Calculated properties

compound	symmetry	system	theory	remark	result	measured
kesterite Cu2ZnGeTe4	-	P dopant on a Ge site (P_Ge), site fraction 1/4	DFT (r2SCAN)	-	unit cell dimension a 6.033 Å; cell length c 11.94 Å; average distance from the dopant site to its 4 nearest neighbors 2.648 Å; relative variation of the volume per atom -0.122 %	-
tetragonal Hf2ZrNbN4	P4/mmm	-	DFT (r2SCAN)	-	unit cell dimension a 4.506 Å; cell length c 4.509 Å	-
monoclinic Pb7S3Se4	C2/m	-	hybrid DFT (HSE06)	-	unit cell dimension a 7.448 Å; lattice constant b 4.301 Å; cell length c 24.73 Å	-
trigonal Ba3SrPt2O9	P-3m1	-	DFT (r2SCAN)	-	unit cell dimension a 5.908 Å; cell length c 7.410 Å	-
orthorhombic FeAl3Si2	Pbcn	-	DFT (r2SCAN)	-	unit cell dimension a 6.026 Å; lattice constant b 6.027 Å; cell length c 9.395 Å	-
Y3PtPd2Sn3	P-62m	-	DFT (r2SCAN)	-	unit cell dimension a 7.501 Å; cell length c 4.012 Å; volumetric mass density 8.756 g/cc; mean nearest-neighbor separation 2.876 Å; min. internuclear distance 2.793 Å	-
TiCu7Al5	C2	-	DFT (r2SCAN)	-	unit cell dimension a 9.700 Å; lattice constant b 8.445 Å; cell length c 4.864 Å	-
rhombohedral Ni2CuAl4	R-3m	-	DFT (r2SCAN)	-	unit cell dimension a 4.059 Å; cell length c 19.59 Å; volumetric mass density 5.147 g/cc; mean nearest-neighbor separation 2.435 Å; min. internuclear distance 2.416 Å	-
tetragonal Pt9CuSn2	P4/mmm	Ag dopant on a Pt site (Ag_Pt) (site 4 of 4), site fraction 1/18	DFT (r2SCAN)	-	unit cell dimension a 3.980 Å; cell length c 11.94 Å; average distance from the dopant site to its 12 nearest neighbors 2.816 Å; relative variation of the volume per atom 0.551 %	-
A15 Cr3Si	-	Na dopant on a Cr site (Na_Cr), site fraction 1/24	DFT (r2SCAN)	doubtful	unit cell dimension a 4.519 Å; average distance from the dopant site to its 14 nearest neighbors 2.673 Å; relative variation of the volume per atom 2.615 %	-
cubic Tm	Fm-3m	-	DFT-PBEsol	-	unit cell dimension a 5.013 Å; volumetric mass density 8.905 g/cc; mean nearest-neighbor separation 3.545 Å; min. internuclear distance 3.545 Å	Tm (hexagonal, P63/mmc): density 9.33 g/cm³ (293 K)
orthorhombic In3Sn5	Pmmm	-	DFT (r2SCAN)	-	unit cell dimension a 4.455 Å; lattice constant b 4.737 Å; cell length c 10.21 Å	-